Simulation summary

ferroelectric LiTaO₃, C(Li) by hybrid DFT (HSE06) (remark: the host's gap is unsure) -> trap level Et − Ev (3+/+) 4.20 eV, trap depth Ec − Et (3+/+) 1.29 eV
CuAu-I ordered InGaAs2 (P-4m2), vacancy of In, an ordered alloy, in its lowest form at each charge by HSEsol (remark: not checked against measurements) -> trap level Et − Ev (−/2−) 0.44 eV, d(ET − EV)/dp, -1/-2 level 3 meV/GPa, shift per unit pressure of the (-1/-2) trap depth measured from the conduction band edge, EC − ET 93 meV/GPa
ordered Hf₀.₅Zr₀.₅O₂ (Cmmm), As(Zr) by r2SCAN with HSE06 band edges (remark: the host's gap may be too narrow; this method missed its lab check) -> trap level Et − Ev (+/−) 2.70 eV, trap depth Ec − Et (+/−) 2.60 eV
indium gallium zinc oxide InGaZnO₄ (P2/m), W(Ga), with its cations ordered, net spin 0 μB at charge +3 and 1 μB at charge +2 by DFT (r2SCAN) (remark: this method missed its lab check) -> trap level Et − Ev (3+/2+) 1.46 eV, trap depth Ec − Et (3+/2+) 0.34 eV
one N atom replacing one O atom in amorphous In-Ga-Zn oxide (In:Ga:Zn atomic ratio 3:2:1), at an O site originally bonded to Ga at 1.88 Å, Zn at 1.98 Å, In at 2.36 Å, In at 2.58 Å by hybrid DFT (HSE06) (remark: a learned potential made the glass; not checked against measurements, and a related check on crystals missed; one site in one model) -> trap level Et − Ev (+/−) 1.45 eV
an adatom of Sb on free-standing monolayer 1T-PtS2 by r2SCAN+rVV10 + SOC (remark: such values missed their lab check) -> trap level Et − Ev (0/−) 1.24 eV, trap depth Ec − Et (0/−) 0.77 eV, (0/-1) charge transition level relative to the vacuum level -5.36 eV
wurtzite CdSe (P63mc), C on Se's site by G0W0@r2SCAN + r2SCAN+rVV10 relaxation energies (remark: spin-orbit coupling matters here, and is left out; a charge may not be stable; not converged with the cell's size; not checked against measurements) -> trap level Et − Ev (3+/2+) -0.02 eV, trap level Et − Ev (−/2−) 1.64 eV
interstitial oxygen in amorphous indium gallium oxide (In:Ga = 2:1), at a site where it rests at charge 0 as a peroxide ion, with O bonded to Ga at 1.88 Å, In at 2.39 Å, and O bonded to Ga at 1.90 Å, In at 2.23 Å by hybrid DFT (HSE06) (remark: a learned potential made the glass; not checked against measurements, and a related check on crystals missed; one site in one model) -> trap level Et − Ev (0/2−) 1.38 eV
alpha-Al₂O₃ (R3̄c), Se(O), net spin 1 μB at charge +5 and 0 μB at charge +4 by DD-r2SCAN (remark: it has rearranged away from the named sites; an unsure charge correction) -> trap level Et − Ev (5+/4+) 2.08 eV, trap depth Ec − Et (5+/4+) 8.07 eV
interstitial Sn inside the layer in free-standing monolayer 1T-SnS2 by hybrid DFT (HSE06) (remark: the same atoms are lower as another defect; such values missed their lab check) -> trap level Et − Ev (0/−) 2.67 eV, trap depth Ec − Et (0/−) -0.15 eV, (0/-1) charge transition level relative to the vacuum level -4.77 eV, trap level Et − Ev (−/2−) 3.01 eV, trap depth Ec − Et (−/2−) -0.48 eV, (-1/-2) charge transition level relative to the vacuum level -4.44 eV
4H-SiC (P63mc), vacancy of C next to a vacancy of C, in its lowest form at each charge by DD-r2SCAN (remark: its two charges lie on unlike sites or axes; not checked against measurements) -> trap level Et − Ev (+/0) 1.91 eV, d(ET − EV)/dp, +1/0 level 5 meV/GPa, shift per unit pressure of the (+1/0) trap depth measured from the conduction band edge, EC − ET -2 meV/GPa
Ge, Hᵢ–Va(Ge) complex, net spin 1 μB at charge -2 and 0 μB at charge -3 by HISS (remark: this method missed its lab check) -> trap level Et − Ev (2−/3−) 0.81 eV, trap depth Ec − Et (2−/3−) 0.25 eV
β-Si3N4 (P63/m), interstitial Ir, in its lowest form at each charge by hybrid DFT (HSE06) (remark: not checked against measurements) -> trap level Et − Ev (0/−) 3.28 eV, d(ET − EV)/dp, 0/-1 level 1 meV/GPa, shift per unit pressure of the (0/-1) trap depth measured from the conduction band edge, EC − ET 13 meV/GPa
N at the S position paired with a vacancy of S across the layer in a free-standing 2H-WS₂ monolayer by dielectric-dependent range-separated hybrid r2SCAN (remark: such values missed their lab check) -> trap level Et − Ev (+/0) 1.10 eV, trap depth Ec − Et (+/0) 1.83 eV, (+1/0) charge transition level relative to the vacuum level -5.34 eV, trap level Et − Ev (0/−) 1.96 eV, trap depth Ec − Et (0/−) 0.97 eV, (0/-1) charge transition level relative to the vacuum level -4.47 eV
bixbyite In₂O₃, Be(In), on the In site with 6 O neighbours at a mean 2.19 Å, net spin 1 μB at charge 0 and 0 μB at charge -1 by DD-r2SCAN (remark: the same atoms are lower as another defect) -> trap level Et − Ev (0/−) 1.72 eV, trap depth Ec − Et (0/−) 1.80 eV
ZrO2 (Pca21), interstitial Ni by hybrid DFT (HSE06) (remark: a lower state may be missing; less sure for a partly filled d or f shell; the host's gap may be too narrow; this method missed its lab check) -> trap level Et − Ev (+/0) 4.34 eV, trap depth Ec − Et (+/0) 1.19 eV, trap level Et − Ev (0/2−) 4.72 eV, trap depth Ec − Et (0/2−) 0.81 eV